Calculated properties

AM05 gives the In_Zn defect (next to 12 Zn) in PdZn₇ [Fm3̄m] (substitution level 1/28) (remark: doubtful: it includes the strain energy of another functional's geometry) a ΔE_sub of 0.88 eV. PBEsol+U predicts that a substitutional vanadium impurity at the Mn site in TiMnO₄ [I4̄m2] (substitution level 1/5) has a cell spin magnetic moment of 13 Bohr magnetons and a maximum spin magnetic moment on a single atom of 3.281 Bohr magnetons. optB88-vdW predicts that a neutral Al vacancy in ZnAl [P4/nmm] (32-atom cell) (remark: doubtful) has a near-Fermi-level density of states (DOS, window half-width ≈ 0.4 eV) of 0.351 states/eV per atom. HSE06 gives a Zr₃C₂(112̄0) slab [R3̄m] (6.6 Å thick) (remark: doubtful: it includes the strain energy of another functional's geometry) a surface energy of 2.71 J m-2.